r²SCAN on HSE06 geometries predicts that Y on Hf's site next to interstitial Cu in monoclinic HfO2 [P21/c] (charge +1, spin 1/2, about C1 symmetry, nucleus: O with 1 Cu at 1.92 Å and 3 Hf at 2.14 to 2.21 Å, 1.92 Å from the atom with the most spin) has a ¹⁷O quadrupole coupling constant of -3.42 MHz and an integrated spin magnetization in the atom's Voronoi volume of 0.105 electrons.

PBEsol on HSE06 geometries gives Mg on the Al site complexed with Mg on the Al site (Mg_{Al}–Mg_{Al}) in alpha-Al2O3 (charge -1, spin 1/2, about C1 symmetry, nucleus: O with 4 Al at 1.87 to 2.02 Å, 2.51 Å from the atom with the most spin) (remark: the sign means little, as η is near 1) a ¹⁷O quadrupole coupling constant of -0.93 MHz.